DFT results

Mg4CdZnO6 [#10] by GGA-PBEsol → electron effective mass m* 0.29 m_0